Calculated properties

Q: What does r2SCAN+SOC give for a neutral tungsten-on-thallium antisite defect in WTl<sub>2</sub>Cl<sub>6</sub> (Fm-3m, cubic) (36-atom cell, from the pure elements)?
A: The formation energy is 9.39 eV.

Task: estimate the PBE result for a phosphorus atom occupying a tellurium lattice site (5-fold site) in a sheet of LaTe<sub>3</sub> (1 in 24).
Answer: density of states within about 0.4 eV of the Fermi level 0.325 states/eV per atom

Q: What does HSE06@PBE give for ordered Ga<sub>0.5</sub>Al<sub>0.5</sub>Te (P3m1, trigonal)?
A: The theoretical band gap is 1.19 eV.

Task: estimate the r2SCAN result for Ir2PtCu2Al3 (Cmm2).
Answer: density of states within about 0.4 eV of the Fermi level 0.337 states/eV per atom

Q: What does PBE0@PBE give for beta-GaS (P63/mmc)?
A: The theoretical band gap is 2.92 eV.
In experiments on it, the band gap is 2.5 eV.

Task: estimate the PBEsol result for Ti<sub>3</sub>HfBe<sub>4</sub>Si<sub>4</sub> (P2/m, monoclinic).
Answer: density of states within about 0.4 eV of the Fermi level 0.281 states/eV per atom

Task: estimate the PBE result for a neutral aluminum-on-magnesium antisite defect (next to 4 Al, 2 In and 6 Mg) in ordered MgAl<sub>0.5</sub>In<sub>0.5</sub> (P2/m, monoclinic) (32-atom cell, from the pure elements) (remark: doubtful: it includes the strain energy of another functional's geometry).
Answer: formation energy 0.22 eV

Task: estimate the rev-vdW-DF2 result for the (110) surface of chalcopyrite AgGaS2 (I-42d) (6.0 Å film).
Answer: ionization potential 6.13 eV

Q: What does r2SCAN+rVV10 give for the (110) facet of Cu<sub>4</sub>OSe (P-43m, cubic) (13.2 Å film)?
A: The ionization potential is 5.28 eV.

Task: estimate the r2SCAN result for Se substituting for Sb (site 1 of 3) in Ga2Al4As3Sb3 (Cm) (11.1% Se).
Answer: lattice constant a 18.11 Å, lattice constant b 4.187 Å, lattice constant c 8.366 Å, mean distance from the doped site to its 4 nearest neighbours 2.575 Å and change in volume per atom -0.768 %

Q: What does PBEsol give for the (11-20) facet of PbHgTi<sub>4</sub>C<sub>2</sub> (P-6m2, hexagonal) (7.8 Å film)?
A: The surface energy is 2.13 J/m².

Task: estimate the PBEsol result for a 2D sheet of ordered GaTe<sub>0.5</sub>Se<sub>0.5</sub>.
Answer: theoretical band gap 1.26 eV